Calculated properties

Compound & Space group & Case & Functional & Remark & Largest single-site spin moment (m_max) [μ_B] \\
\hline
orthorhombic MnIn₂TeO₈ & Cmmm, orthorhombic & - & LDA+U & - & 3.083 \\
tetragonal Mn-Ir-Co compound MnIr₂Co & P4/mmm, tetragonal & Fe_Mn center, 1 in 8 & r2SCAN & doubtful & 3.479 \\